First-principles data

tetragonal InGa4P2Bi3 (I-4m2, #119) by PBEsol (remark: without LO-TO splitting) => highest Γ-point phonon frequency 293 cm-1
rhombohedral LaRb2CsI6 (R3, #146) by rev-vdW-DF2 (remark: doubtful) => directional harmonic mean hole mass ⟨1/m_h*⟩⁻¹ 1.231 m_e